At the r²SCAN+rVV10 level, La substituting for Hf paired with an O vacancy at the 180° domain wall on (110) in polar orthorhombic (Pca2₁) Hf0.5Zr0.5O2 (with the tetragonal pattern reversed and the polar layers in register, cations ordered in planes that alternate along c, charge +1, defect at (0, 0, 0) and (0.25, -0.25, -0.25) of the non-polar parent's cell, 3-fold O site, one defect per 74 Å² of wall) (remark: not checked against measurements; the defect changes its form as the wall passes; uncorrected for its images' field, which can attract the wall) shows an abs(E_domain 1 − E_domain 2) of the defect of 0.279 eV.